First-principles data

With r2SCAN+rVV10, we obtain for orthorhombic As1 Ba2 Ga1 Ge1 (Pmmn) an average Bader volume per Ba atom of 29.1 Å³, an average Bader volume per Ga atom of 22.3 Å³, an average Bader volume per Ge atom of 35.8 Å³ and an average Bader volume per As atom of 39.9 Å³.
Calculations on orthorhombic Cl1 Co1 S1 (Pmmn) with r2SCAN+rVV10 yield an average Bader volume per Co atom of 9.0 Å³, an average Bader volume per S atom of 18.1 Å³ and an average Bader volume per Cl atom of 25.8 Å³.
Calculations on monoclinic C14H18Cl2N2O2Pd (P2_1/c) with r2SCAN+rVV10 yield an average Bader volume per N atom of 11.1 Å³, an average Bader volume per H atom of 5.9 Å³, an average Bader volume per Pd atom of 19.3 Å³, an average Bader volume per C atom of 10.1 Å³, an average Bader volume per O atom of 14.7 Å³ and an average Bader volume per Cl atom of 29.3 Å³.
With DFT-r2SCAN, we obtain for PbEu(OH)2Br2 (Cm) an average Bader volume per Pb atom of 23.9 Å³, an average Bader volume per Eu atom of 19.7 Å³, an average Bader volume per O atom of 15.7 Å³, an average Bader volume per H atom of 3.0 Å³ and an average Bader volume per Br atom of 36.3 Å³.
Calculations on MnPd2Au (P4/mmm) with DFT-r2SCAN yield an average Bader volume per Mn atom of 10.9 Å³, an average Bader volume per Pd atom of 16.3 Å³ and an average Bader volume per Au atom of 18.5 Å³.
With DFT-r2SCAN, we obtain for orthorhombic Ba1 In4 Sr1 (Imm2) an average Bader volume per Ba atom of 29.7 Å³, an average Bader volume per Sr atom of 22.6 Å³ and an average Bader volume per In atom of 33.9 Å³.
Calculations on tetragonal Ir2 Pu1 Si2 (P4/nmm) with DFT-r2SCAN yield an average Bader volume per Pu atom of 18.9 Å³, an average Bader volume per Ir atom of 22.3 Å³ and an average Bader volume per Si atom of 10.3 Å³.
Calculations on NaErP2S6 (P-1) with DFT-r2SCAN yield an average Bader volume per Na atom of 10.2 Å³, an average Bader volume per Er atom of 15.1 Å³, an average Bader volume per P atom of 10.6 Å³ and an average Bader volume per S atom of 29.6 Å³.
Calculations on cubic Al5 O12 Sc3 (Ia-3d) with DFT-r2SCAN yield an average Bader volume per Sc atom of 8.5 Å³, an average Bader volume per Al atom of 3.3 Å³ and an average Bader volume per O atom of 13.1 Å³.
With DFT-r2SCAN, we obtain for YAgAu4Al2 (R-3m) an average Bader volume per Y atom of 15.4 Å³, an average Bader volume per Ag atom of 15.9 Å³, an average Bader volume per Au atom of 25.8 Å³ and an average Bader volume per Al atom of 8.5 Å³.
With r2SCAN+rVV10, we obtain for monoclinic Cl3 K1 Pd1 (C2/m) an average Bader volume per K atom of 21.2 Å³, an average Bader volume per Pd atom of 22.9 Å³ and an average Bader volume per Cl atom of 31.5 Å³.
With DFT-r2SCAN, we obtain for monoclinic C2S (P2_1/c) an average Bader volume per Ca atom of 12.1 Å³, an average Bader volume per Si atom of 2.8 Å³ and an average Bader volume per O atom of 16.8 Å³.
Calculations on rhombohedral Ba1 H2 O10 V2 Zn3 (R-3m) with DFT-r2SCAN yield an average Bader volume per Ba atom of 25.5 Å³, an average Bader volume per Zn atom of 8.6 Å³, an average Bader volume per V atom of 7.5 Å³, an average Bader volume per O atom of 14.4 Å³ and an average Bader volume per H atom of 1.3 Å³.
With DFT-r2SCAN, we obtain for monoclinic Ac1 C1 O1 (C2/m) an average Bader volume per Ac atom of 23.2 Å³, an average Bader volume per C atom of 18.2 Å³ and an average Bader volume per O atom of 16.4 Å³.
With DFT-r2SCAN, we obtain for tetragonal In1 Mg1 Pd2 (P4/mmm) an average Bader volume per Mg atom of 5.6 Å³, an average Bader volume per Pd atom of 21.9 Å³ and an average Bader volume per In atom of 16.9 Å³.
Calculations on tetragonal F6 Ni1 Tl2 Zn1 (P4/mmm) with r2SCAN+U yield an average Bader volume per Tl atom of 23.6 Å³, an average Bader volume per Zn atom of 8.6 Å³, an average Bader volume per Ni atom of 8.8 Å³ and an average Bader volume per F atom of 12.3 Å³.
With r2SCAN+U, we obtain for tetragonal Mo2 O6 Ta1 (P4_2nm) an average Bader volume per Ta atom of 9.0 Å³, an average Bader volume per Mo atom of 11.5 Å³ and an average Bader volume per O atom of 12.4 Å³.
With DFT-r2SCAN, we obtain for rhombohedral B2 Rh7 Sr3 (R-3m) an average Bader volume per Sr atom of 16.7 Å³, an average Bader volume per Rh atom of 19.1 Å³ and an average Bader volume per B atom of 7.3 Å³.
Calculations on orthorhombic Al1 V11 (Immm) with DFT-r2SCAN yield an average Bader volume per V atom of 13.5 Å³ and an average Bader volume per Al atom of 15.6 Å³.
With DFT-r2SCAN, we obtain for orthorhombic Ag2 Ca5 Pd2 (Cmce) an average Bader volume per Ca atom of 15.7 Å³, an average Bader volume per Pd atom of 36.6 Å³ and an average Bader volume per Ag atom of 42.5 Å³.
With DFT-r2SCAN, we obtain for orthorhombic Au2 Te2 Y7 (Imm2) an average Bader volume per Y atom of 20.6 Å³, an average Bader volume per Au atom of 41.8 Å³ and an average Bader volume per Te atom of 41.2 Å³.
Calculations on orthorhombic thulium manganite with r2SCAN+U yield an average Bader volume per Tm atom of 11.8 Å³, an average Bader volume per Mn atom of 7.6 Å³ and an average Bader volume per O atom of 11.9 Å³.
Calculations on monoclinic Ce1 Rb3 Te6 Y2 (C2/m) with r2SCAN+rVV10 yield an average Bader volume per Rb atom of 29.8 Å³, an average Bader volume per Ce atom of 22.9 Å³, an average Bader volume per Y atom of 16.8 Å³ and an average Bader volume per Te atom of 51.2 Å³.
With r2SCAN+rVV10, we obtain for orthorhombic Ga1 Na2 P2 Rb1 (Ibam) an average Bader volume per Rb atom of 30.1 Å³, an average Bader volume per Na atom of 11.0 Å³, an average Bader volume per Ga atom of 15.5 Å³ and an average Bader volume per P atom of 43.0 Å³.
Calculations on Hf4BiSbAs2 (P-6m2) with DFT-r2SCAN yield an average Bader volume per Hf atom of 15.2 Å³, an average Bader volume per Bi atom of 32.9 Å³, an average Bader volume per Sb atom of 31.4 Å³ and an average Bader volume per As atom of 25.6 Å³.
Calculations on RbPaOS2 (P21/m) with r2SCAN+rVV10 yield an average Bader volume per Rb atom of 27.9 Å³, an average Bader volume per Pa atom of 18.8 Å³, an average Bader volume per O atom of 19.4 Å³ and an average Bader volume per S atom of 34.1 Å³.
With r2SCAN+U, we obtain for monoclinic Ba2 O9 V3 (P2_1) an average Bader volume per Ba atom of 23.9 Å³, an average Bader volume per V atom of 7.4 Å³ and an average Bader volume per O atom of 15.5 Å³.
With DFT-r2SCAN, we obtain for monoclinic Ag2 Ba2 Pt1 (C2/m) an average Bader volume per Ba atom of 29.6 Å³, an average Bader volume per Pt atom of 32.5 Å³ and an average Bader volume per Ag atom of 31.3 Å³.
Calculations on tetragonal In1 Ni4 Zn8 (I4/mmm) with DFT-r2SCAN yield an average Bader volume per Ni atom of 12.8 Å³, an average Bader volume per Zn atom of 13.3 Å³ and an average Bader volume per In atom of 18.8 Å³.
Calculations on Mn2Cm3Sb3O14 (R-3m) with r2SCAN+U yield an average Bader volume per Mn atom of 10.6 Å³, a Bader basin volume averaged over Cm sites of 16.9 Å³, an average Bader volume per Sb atom of 9.0 Å³ and an average Bader volume per O atom of 13.3 Å³.
With DFT-r2SCAN, we obtain for orthorhombic Ca8 In2 N4 Si1 (Ibam) an average Bader volume per Ca atom of 16.1 Å³, an average Bader volume per In atom of 64.3 Å³, an average Bader volume per Si atom of 3.4 Å³ and an average Bader volume per N atom of 19.5 Å³.
With DFT-r2SCAN, we obtain for orthorhombic O1 Sn1 Ti3 (Cmcm) an average Bader volume per Ti atom of 12.1 Å³, an average Bader volume per Sn atom of 27.5 Å³ and an average Bader volume per O atom of 10.2 Å³.